Simulation summary

Calculations on Fe6CoNi5 in P4/mmm, #123 (biaxially strained by +1% in the (001) plane) with MEAM (force field) yield a total energy per atom referenced to zero strain of 2.015 meV/atom and an average in-plane stress (tensile positive) of 2.688 GPa.

With PET-MAD-S 1.6+D3(BJ) (machine-learned potential), we obtain for wolframite-type scandium tantalate in P2/c, #13 (biaxially strained by -1.5% in the (001) plane) a total energy per atom referenced to zero strain of 5.251 meV/atom and an average in-plane stress (tensile positive) of -4.975 GPa.